Calculated properties

B3PW91 run on Ag3InAl2Se6 (I-4) finished: calculated band gap = 2.01 eV
r²SCAN50 run on CaO (Pm-3m), at 2 GPa finished: calculated band gap = 8.02 eV; vs experiment: CaO (NaCl type, Fm-3m) at ambient pressure: band gap = 7.0 eV (approximate value)
B1WC run on C2HgN2Se2 (C2/m, No. 12), external pressure of 1 GPa finished: calculated band gap = 2.83 eV
SCAN+rVV10 run on ordered AlGaS2.5Se0.5 (C2, No. 5), +1.5% (001) biaxial strain, out-of-plane dimension fixed finished: calculated band gap = 1.48 eV
DFT (LDA) run on In2Mg2O5 (P-3m1) finished: calculated band gap = 1.94 eV
HSE06+D3(BJ) run on NbReSe4 (Pm, No. 6) finished: calculated band gap = 1.10 eV
DFT-r2SCAN run on LuPd2Sb (Fm-3m, No. 225) finished: calculated band gap = 0.00 eV
r²SCAN-L run on Ag4Se2Te (P1, No. 1), uniaxial [100] strain of +2% finished: calculated band gap = 0.00 eV
r²SCAN-L run on Ga3Y (I4/mmm, No. 139) finished: calculated band gap = 0.00 eV
DFT-r2SCAN run on Tl2MnSnTe4 (I-42m) finished: calculated band gap = 0.88 eV
WC run on Au3Sn (Fm-3m) finished: calculated band gap = 0.00 eV
optPBE-vdW run on Ti4WMn5 (P4/mmm) finished: calculated band gap = 0.00 eV
DFT (LDA) run on In3AlP2Sb2 (Cmm2) finished: calculated band gap = 0.00 eV
DFT-PBEsol run on Al4CoCuRu2 (Amm2, No. 38), with the lattice vectors of Ti4Ru2CoCu finished: calculated band gap = 0.00 eV
MS2 run on HfTaSi4C6 (Cm) finished: calculated band gap = 0.00 eV
HLE16 run on AsAu2K (Cmcm, No. 63) finished: calculated band gap = 1.08 eV
ωB97X run on C6H17AsN2O5 (P-1) finished: calculated band gap = 10.36 eV
rVV10 run on C11H17NO3 (P1, No. 1), uniaxial [001] strain of -1.5% finished: calculated band gap = 4.23 eV
OFR2 run on CoIr3 (Imm2, No. 44), two-up, one-down spin sequence finished: calculated band gap = 0.00 eV
DD-RSH-CAM run on NaAlSiS4 (I-4), on the lattice of AgAlSiS4 finished: calculated band gap = 5.74 eV
DFT-HSE06 run on CdCu2S3SeSn (Cc, No. 9) finished: calculated band gap = 0.00 eV
DFT-PBEsol run on BaMoO6Sb (P-31c, No. 163) finished: calculated band gap = 0.00 eV
GW (G0W0@r²SCAN) run on CdCu2S2Se2Sn (C2, No. 5) finished: calculated band gap = 0.32 eV
r²SCAN+D3(BJ) run on F8NbSc (Amm2, No. 38) finished: calculated band gap = 4.64 eV